Si(CH3)3(OC(CH3)(CHC(CH3)(O))) adsorbed on Co(0001) | detailed balance with unit sticking on r²SCAN+rVV10//rev-vdW-DF2 (remark: the same calculation in rev-vdW-DF2 missed its lab check on binding energies) | log10 of the thermal desorption rate constant k_des in s⁻¹ at 200 °C: -3.4 | log10 of the thermal desorption rate constant k_des in s⁻¹ at 300 °C: 0.8 | log10 of the thermal desorption rate constant k_des in s⁻¹ at 400 °C: 3.8
CH2CHCHCH* → CH2CHCHC* + H* on Ru(10-11) | RPBE//rev-vdW-DF2 | barrier height from the adsorbed reactant to the transition state: 0.24 eV